DFT results

| Crystal | Symmetry | System | Method | Remark | Result |
|---|---|---|---|---|---|
| PdSr₂ | I4/mcm, tetragonal | (101) surface, film 7.6 angstroms in thickness | DFT (LDA) | doubtful: the cell's symmetry or starting geometry may have kept it from a lower structure | DOS within ~0.2 eV of E_F 0.650 states/eV per atom |
| Ir₂Y₅ | C2/c, monoclinic | (001) surface, film 10.6 angstroms in thickness | DFT-r2SCAN | - | average nearest-neighbour interatomic distance 2.738 Å; film thickness measured between the outermost atomic centers 9.257 Å; closest atom–atom distance 2.617 Å |
| Sc2RuPd | P4/mmm | - | OFR2 | - | calculated E_g 0.00 eV |
| B₂BiFO₄ | P3₂, trigonal | zinc dopant on a boron site (next to 1 F and 3 O), 1 out of 6 | r2SCAN+D3(BJ) | - | ΔE_sub 5.13 eV |
| Y3Sc4N7 | R-3m | Zr substituting for Y (site 1 of 2), 1 in 9 | DFT-PBEsol | doubtful: it relaxed to a cell whose proportions differ from the given one's by over 8% | ΔE_sub -1.02 eV |
| Ba₂Li₃N₄Nb | C2/c, monoclinic | neutral vacant niobium site, simulation box of 60 atoms | r2SCANh | doubtful: a label or description may not fit the structure that was computed | calculated largest energy gap near the Fermi level 1.459 eV; calculated energy separation between the highest filled and lowest empty states 0.914 eV; net spin magnetization integrated over the cell 5 μ_B; largest single-site spin moment (m_max) 1.008 μ_B |
| MgSb₂Sn₂ | Cmc2₁, orthorhombic | (110) surface, film 9.1 angstroms in thickness | r2SCAN+SOC | - | conduction band minimum below the vacuum level 4.04 eV |
| B2 AlSc | - | - | DFT (LDA) | - | DOS within ~0.4 eV of E_F 0.539 states/eV per atom |
| HfPdAgIn | F-43m | (110) surface, 11.6 Å film | DFT-HSE06 | - | work function Φ 4.28 eV |
| Rh2NiGa3 | P4/mmm | Zn substituting for Ga (14-fold site), 1 in 12 | DFT-r2SCAN | - | DOS within ~0.4 eV of E_F 0.399 states/eV per atom |
| CdRbSe₂Tl | C2/m, monoclinic | (010) surface, film 8.8 angstroms in thickness | PET-OMat-S+D3(BJ) (machine-learned potential) | - | surface formation energy 0.38 J m-2 |
| Ti7Rh | Immm | (100) surface, 4.6 Å film | HISS | doubtful: it includes the strain energy of another functional's geometry | surface formation energy 2.25 J m-2 |